HSE06-D3(BJ)//r2SCAN+rVV10 gives the reaction O-Hf(C5H5)(OH)2* + H2O → O-Hf(OH)3* + CpH (co-reactant's ligand exchange; following O-H* + HfCp(NMe2)3 → O-Hf(C5H5)(NMe2)2* + HNMe2 and then O-Hf(C5H5)(NMe2)2* + H2O → O-Hf(C5H5)(NMe2)(OH)* + HNMe2 and then O-Hf(C5H5)(NMe2)(OH)* + H2O → O-Hf(C5H5)(OH)2* + HNMe2; the grafted Hf is bonded to one O of the surface) on low-cristobalite SiO$_2$(101) with 4.9 single silanol groups per square nanometre (in-plane supercell area 1.63 nm²) (remark: not checked against measurements) an adsorption energy before reaction (negative if bound) of -0.74 eV, a reaction energy (from the separated reactants to the separated products) of 0.43 eV, a reaction energy (from the separated reactants to the separated products, at the best site found) of 0.31 eV, a reaction energy (from the separated reactants to the adsorbed products, before desorption) of 0.00 eV and a desorption energy of the gaseous product of 0.44 eV.
r2SCAN+rVV10 predicts that the reaction Ga(CH3)3(g) + H* → Ga(CH3)2* + CH4(g) (exchange with a surface group; the two bonds swap partners) at a surface Si atom on hydrogen-covered (110) surface of silicon (A$_{cell}$ = 1.25 nm²) (remark: not checked against measurements) has an adsorption energy before reaction (negative if bound) of -0.42 eV, a reaction energy (from the separated reactants to the separated products) of -0.86 eV, a reaction energy (from the separated reactants to the adsorbed products, before desorption) of -0.98 eV and a desorption energy of the gaseous product of 0.12 eV.